Q: What does rev-vdW-DF2 give for MoCpN(CO)2 adsorbed on Mo(110)?
A: The minimum Mo-Mo bond length between adsorbate and surface is 2.83 Å, the minimum adsorbate–surface C–Mo distance is 2.19 Å, the minimum adsorbate–surface O–Mo distance is 2.13 Å, the minimum adsorbate–surface N–Mo distance is 1.98 Å, the r_max(Mo–C), adsorbate-internal bonds is 2.36 Å and the maximum C–C bond distance in the adsorbate is 1.43 Å.